Simulation summary

HISS run on Mg-Y-Ga compound Mg₂YGa₄ (C2/c, no. 15), (100) surface plane, thickness t = 8.1 Å (remark: doubtful: it includes the strain energy of another functional's geometry) finished: surface energy = 1.0 J/m^2
rev-vdW-DF2 run on GaAl₄P₂Sb₃(010) surface (Cm, no. 8), thickness t = 8.3 Å (remark: doubtful: it includes the strain energy of another functional's geometry) finished: surface energy = 0.7 J/m^2
PBEsol run on Ba₂IrO₄ (barium iridium oxide) (I4/mmm, no. 139), (001) surface plane, thickness t = 6.6 Å finished: surface energy = 0.5 J/m^2
PBEsol run on Ba3Al2Sn2 (Immm), (100) surface, 9.1 Å film finished: surface energy = 0.8 J/m^2
HISS run on Mg2ZrRh (I4/mmm), (100) surface, 10.7 Å film (remark: doubtful: it includes the strain energy of another functional's geometry) finished: surface energy = 1.4 J/m^2
PBEsol run on Cd₂HgSSe₂(110) surface (Cmc2₁, no. 36), thickness t = 12.8 Å finished: surface energy = 0.3 J/m^2
LDA run on Y2ScIn3Se6 (C2/m), (010) surface, 12.0 Å film (remark: doubtful: it includes the strain energy of another functional's geometry) finished: surface energy = 0.7 J/m^2
HSE06 run on RbIO₃(100) surface (Pmn2₁, no. 31), thickness t = 12.6 Å finished: surface energy = 0.2 J/m^2
PBEsol run on Cs₃IrF₆ (cesium iridium fluoride) (C2/m, no. 12), (010) surface plane, thickness t = 6.4 Å finished: surface energy = 0.2 J/m^2
LDA run on MgPb₃S₄ (magnesium lead sulfide) (R-3m, no. 166), (11-20) surface plane, thickness t = 10.1 Å (remark: doubtful: it includes the strain energy of another functional's geometry) finished: surface energy = 0.6 J/m^2
optB88-vdW run on Rh5Pt3 (P4/mmm), (110) surface, 3.8 Å film (remark: doubtful: it includes the strain energy of another functional's geometry) finished: surface energy = 2.4 J/m^2
vdW-DF3-opt2 run on Ge₂SeTe(11-20) surface (R3m, no. 160), thickness t = 8.2 Å (remark: doubtful: it includes the strain energy of another functional's geometry) finished: surface energy = 0.4 J/m^2
r2SCAN run on GdCuGe (gadolinium copper germanide) (P6₃/mmc, no. 194), (11-20) surface plane, thickness t = 8.4 Å finished: surface energy = 1.6 J/m^2
r2SCAN+SOC run on ZrWMoN2 (Cc), (010) surface, 5.2 Å film (remark: doubtful: it includes the strain energy of another functional's geometry) finished: surface energy = 2.3 J/m^2
PBEsol run on V₂SiN₂S₂(11-20) surface (P-6m2, no. 187), thickness t = 6.0 Å finished: surface energy = 1.8 J/m^2
r2SCAN run on beta-OsP₄(001) surface, thickness t = 4.7 Å finished: surface energy = 1.7 J/m^2